Computed values

Q: What does r²SCAN+rVV10 give for C16H20CuN14 in P-1, triclinic?
A: The average Bader volume of Cu is 10.3 Å3, the average Bader volume of C is 7.3 Å3, the average Bader volume of N is 15.5 Å3 and the average Bader volume of H is 5.1 Å3.

Q: What does r2SCAN give for KCu2SnF8 in P-1?
A: The size of the spin moment per copper atom with spin-orbit interaction included is 0.42 μB and the total spin magnetization with SOC is 0.99 μB per formula unit.